Computed values

Q: What does PBEsol on rescaled r2SCAN geometries give for a free-standing 1.96 nm thick (111) film of Al2Sc [Fd-3m] (17 atomic layers, both faces Al-terminated and cut 1.64 Å above the next Sc layer) (remark: this method missed its lab check on elements' work functions)?
A: The work function Φ is 4.36 eV.

Task: estimate the DFT (r2SCAN) result for an In atom (neighbours O at 2.04, 2.09, 2.11, 2.13 and 2.24 Å; nearest metal Ga at 2.90 Å; 3.34 Å from the defect) at an O vacancy with one H 3.9 Å away (charge 0; as H on metal; the missing O was bonded to 1 In and 2 Ga; the metals nearest to the vacant site are Ga at 1.8 Å, In at 1.8 Å, Ga at 2.3 Å, In at 3.3 Å and Ga at 3.5 Å) in indium gallium oxide (amorphous, 1 In per 5 Ga) (remark: a learned potential made the glass; this form is never the stable one in HSE06).
Answer: integrated s spin density within the atom's PAW sphere -0.002 electrons, p-orbital spin population in the atom's PAW sphere -0.002 electrons and local d spin magnetization in the PAW sphere 0.000 electrons

Q: What does DD-r2SCAN give for O on F's site next to a vacancy of F in CaF2 [Fm-3m] (in its lowest form at each charge) (remark: the supercell may bias an open shell's anisotropy; not checked against measurements)?
A: The (dE_f/dε_∥)_min over orientations, (001) biaxial strain, tension positive, q = -1, EF = E_VBM is -60 meV/%, the upper bound over defect orientations of the formation energy change per unit tensile biaxial strain in the (001) plane, charge -1, Fermi level at VBM is -48 meV/%, the dE_f/dε for uniaxial stress ∥ [110] (ε > 0 in tension, q = -1, EF = E_VBM, min. over orientations) is -19 meV/% and the maximum strain derivative of the defect formation energy over orientations, uniaxial tension along [110], charge state -1, Fermi level at the VBM is -14 meV/%.

Task: estimate the PBE0-D3(BJ) on r2SCAN+rVV10 geometries result for the reaction B-C + HBr → B-Br + H-C of one molecule with one B-C bond in amorphous SiBCN network in which 8% of the atoms are hydrogen (simulation cell Si₂₈B₂₄N₅₄C₈H₁₀) (at one 1.61 Å bond picked for a low transition state and for a low product, with the attacked B bonded to 2 N and 1 C, and the leaving C to 4 B at angles of 109°, 111° and 118° to the bond) (remark: not checked against measurements; the glass is a bond-switching model; this glass's gap and easiest reactions may be those of defects).
Answer: energy of the pre-reaction complex relative to the gas-phase molecule and the bare glass -0.77 eV

Task: estimate the DFT-PBEsol result for the band of the rock of CH3 bonded to In (the higher in wavenumber of 2 such; 2 modes per cell) at the reacting site after the step Hf-O-H* + InMe3 → Hf-O-InMe2* + CH4 (earlier: HfCl4 binds at O-H and loses Cl as HCl, then H2O replaces the grafted group's Cl with OH, releasing HCl (three times)) on α-cristobalite SiO2(101) with 4.9 single silanols per nm² (1.6 nm² cell) (remark: not checked against measurements; noisy force constants; the product may have lower forms).
Answer: out-of-plane IR intensity per cell 39 km/mol

Task: estimate the r2SCAN+rVV10 result for a shorted MIM capacitor with a wurtzite Ga₀.₆₇Sc₀.₃₃N(0001) dielectric and Au(111) electrodes (film thickness: 8 cation planes, alloy order: zigzag minority-cation chains, electrodes: fcc Au strained to the film, interfaces: abrupt, single domain, plane order: tail to head of P) (remark: not checked against measurements).
Answer: out-of-plane polar displacement of cations relative to anions in cation layer 1 0.54 angstrom, out-of-plane polar displacement of cations relative to anions in cation layer 2 0.56 angstrom, out-of-plane polar displacement of cations relative to anions in cation layer 3 0.57 angstrom, out-of-plane polar displacement of cations relative to anions in cation layer 4 0.56 angstrom, out-of-plane polar displacement of cations relative to anions in cation layer 5 0.56 angstrom and out-of-plane polar displacement of cations relative to anions in cation layer 6 0.56 angstrom

Task: estimate the DD-PBE0 on HSE06 geometries result for interstitial Ti in diamond-cubic Ge [Fd-3m] (at the measured lattice, charge +2, spin 1, about C3v symmetry, nucleus: Ge with 4 Ge at 2.44 to 2.45 Å, 6.18 Å from the atom with the most spin, mean of 3 alike) (remark: the isotropic part lacks core polarization).
Answer: ⁷³Ge isotropic HF parameter a -1.90 MHz and b(⁷³Ge) (hyperfine tensor with A∥ = a + 2b) -0.09 MHz

Q: What does hybrid DFT (HSE06) give for an N vacancy near the pseudomorphic Al₀.₅Ga₀.₅N/GaN(0001) interface (6.2 Å deep in GaN from interface 2, the N-polar (0001̄) face of GaN in contact with Al₀.₅Ga₀.₅N, 4-fold Ga coordinated) (remark: one site in one model; this method missed its lab check)?
A: The optical (vertical) defect level for charge 0 → +1, referenced to the valence band edge of GaN is 2.30 eV, the E_relax after vertical transition (0 → +1) is 0.81 eV and the 1D configuration coordinate offset ΔQ, charge states +1/0 is 3.2 amu^½ Å.

Task: estimate the r2SCAN molecular dynamics result for the recoil ejection of O from the surface of rearranged form of fluorinated β-Ga2O3(010), with terminal F and bridging F (PKA: O with 4 O–Ga bonds to the surface, depth from topmost atom: 3.01 Å, E_PKA = 11.9 eV, direction: outward normal, cell: 1.37 nm², temperature: 0 K, one trajectory).
Answer: backward pull on the O atom 62.15 fs into the trajectory 0.21 eV/Å, backward pull on the O atom 74.59 fs into the trajectory 0.14 eV/Å and backward pull on the O atom 89.99 fs into the trajectory 0.12 eV/Å

Q: What does HISS give for a C vacancy with added 4 H near the interface of nitrided SiO2 on the polar faces of 4H-SiC (3.8 Å inside 4H-SiC at interface 1 with nitrided SiO₂ (Si face, (0001))) (remark: one site in one model; not checked against measurements)?
A: The Eb relative to 4 free H atoms (positive if bound), at fixed charge q = +2 is 7.96 eV, the Eb relative to 4 free H atoms (positive if bound), at fixed charge q = +1 is 7.84 eV, the Eb relative to 4 free H atoms (positive if bound), at fixed charge q = 0 is 9.77 eV, the binding energy (positive if bound) relative to 4 free H atoms (Fermi level at the VBM of 4H-SiC) is 7.96 eV, the binding energy (positive if bound) relative to 4 free H atoms (Fermi level at mid-gap of 4H-SiC) is 9.65 eV and the binding energy (positive if bound) relative to 4 free H atoms (Fermi level at the CBM of 4H-SiC) is 8.38 eV.

Q: What does hybrid DFT (HSE06) give for the (P_{C}–As_{Si}) defect complex in 4H-SiC (hexagonal (h) C site and quasicubic (k) Si site, spin moment 0 μB (q = +2) and 1 μB (q = +1), metastable at q = +2) (remark: the same atoms are lower as another defect; one charge is never the lowest (negative U); the pair isn't bound at some charges; from an extrapolated curve; such values missed their lab check)?
A: The Franck–Condon shift dFC in charge state +1, from the geometry of charge state +2 is 0.51 eV and the mean number of phonons emitted (Huang–Rhys factor) on relaxing in charge state +1 from the charge +2 geometry is 16.

Q: What does optB88-vdW//rev-vdW-DF2 give for Cu(CH₃C(O)CHC(CH₂)O)* -> Cu* + CH₃C(O)CHC(CH₂)O* on θ-CuAl₂(101), Al/Cu terminated (remark: the same calculation in rev-vdW-DF2 missed its lab check; no saddle, as the path falls straight to the products)?
A: The top of the proposed energy profile, referenced to the adsorbed reactant is 0.20 eV.